DFT-PBEsol run on MnLiK2H6 (P-3m1) finished: frequency of the lowest Γ-point optical mode (negative values denote imaginary frequencies) = 86.55 cm-1